{"compound": "tetragonal FNZn2", "space_group": "No. 122", "method": "r2SCAN", "frequency ω of the strongest infrared-active mode [1/cm]": 694, "absolute infrared intensity of the most intense band [km/mol]": 356, "IR intensity summed over all modes [km/mol]": 1588, "largest ω_LO among the polar modes [1/cm]": 750}